Ca2TeCl2 [R-3m, rhombohedral] / HSE06+D3 / formation energy from the elements: -2.3 eV per atom